r²SCAN run on Zr₄CN₃ (space group Cmmm) finished: magnetic moment = 0.0 μ_B/atom
r²SCAN run on ThNbC2 (space group R-3m) finished: magnetic moment = 0.0 μ_B/atom
r²SCAN+rVV10 run on Co₂AuTe₄ (space group C2/m) finished: magnetic moment = 0.0 μ_B/atom
r²SCAN+rVV10 run on ordered Ag₂Te₀.₅S₂.₅ (space group P1) finished: magnetic moment = 0.0 μ_B/atom
r²SCAN+rVV10 run on BaPb₂As₂ (space group R3̄m) finished: magnetic moment = 0.0 μ_B/atom
r²SCAN run on SrIr₂Ga₃ (space group P6/mmm) finished: magnetic moment = 0.0 μ_B/atom
r²SCAN run on Nb₅Si₃B (space group P6₃/mcm) finished: magnetic moment = 0.0 μ_B/atom
r²SCAN run on Bi₃Ta₁₂WO₃₆ (space group P1) (remark: the magnetic order is undecided) finished: magnetic moment = 0.1 μ_B/atom
HSE06+D3 run on BaAg2MnV2O8 (space group P-3) (remark: the magnetic order is undecided) finished: magnetic moment = 0.4 μ_B/atom
r²SCAN run on Sr₅PbNb₃₆O₉₆ (space group C2) finished: magnetic moment = 0.0 μ_B/atom
r²SCAN run on Ti4FeSb2 (space group I4/mcm) finished: magnetic moment = 0.0 μ_B/atom
r²SCAN+rVV10 run on AgBi₂Te₄ (space group R3̄m) finished: magnetic moment = 0.0 μ_B/atom
r²SCAN run on SrAg₂GeS₄ (space group I222) finished: magnetic moment = 0.0 μ_B/atom
r²SCAN run on Ag₂Al₂TeSe₃ (space group C2) finished: magnetic moment = 0.0 μ_B/atom
r²SCAN run on Sc₄CuS₂ (space group Cmcm) finished: magnetic moment = 0.0 μ_B/atom
HSE run on ScNbN₂ (space group P6₃/mmc) finished: magnetic moment = 0.0 μ_B/atom
r²SCAN run on SrRh3Zn2 (space group P6/mmm) finished: magnetic moment = 0.0 μ_B/atom
r²SCANh run on ordered Sn₀.₉₃₇₅Si₀.₀₆₂₅O₂ (space group Fmmm) finished: magnetic moment = 0.0 μ_B/atom
r²SCAN run on Ni₁₅Cu₄Ga (space group P4/mmm) finished: magnetic moment = 0.4 μ_B/atom
revTPSS run on MgPt3 (space group Pm-3m) finished: magnetic moment = 0.0 μ_B/atom
r²SCAN run on AlAsO₃ (space group Pnma) finished: magnetic moment = 0.0 μ_B/atom
r²SCAN+rVV10 run on BiOS (space group I4/mmm) finished: magnetic moment = 0.0 μ_B/atom
r²SCAN run on Cd₂Mn₃O₈ (space group C2/m) finished: magnetic moment = 0.0 μ_B/atom
OFR2 run on VPt₅ (space group Cmmm) finished: magnetic moment = 0.0 μ_B/atom
r²SCAN run on Cu₇Si (space group P6̄m2) finished: magnetic moment = 0.0 μ_B/atom
r²SCAN run on Fe₃PdSb₈ (space group P2/m) (remark: the magnetic order is undecided) finished: magnetic moment = 0.0 μ_B/atom
GGA-PBEsol run on Ti₂GaN (space group P6₃/mmc) finished: magnetic moment = 0.0 μ_B/atom
r²SCAN run on NbCo2B4 (space group Immm) finished: magnetic moment = 0.0 μ_B/atom
r²SCAN run on K₂In₄O₇ (space group P3̄1m) finished: magnetic moment = 0.0 μ_B/atom
r²SCAN run on Hf₂Ir₃Si₄ (space group Cmce) finished: magnetic moment = 0.0 μ_B/atom
PBE0 run on Ca₇Mg₄NiO₁₂ (space group P3m1) (remark: the magnetic order is undecided) finished: magnetic moment = 0.1 μ_B/atom
r²SCAN run on TiPtZn2 (space group Cmcm) finished: magnetic moment = 0.0 μ_B/atom